Simulation summary

formula & case & theory & remark & substitution energy [eV] \\
\hline
WC-type molybdenum mononitride & magnesium-on-molybdenum substitution (Mg_{Mo}), sublattice concentration 1/27 & PBEsol & doubtful & -1.35 \\